DFT results

Crystal & Space group & System & Theory & ΔE_sub [eV] \\
\hline
Cu3AsS4 & P-43m & point defect In_As, 1 out of 4 & PBEsol & -1.22 \\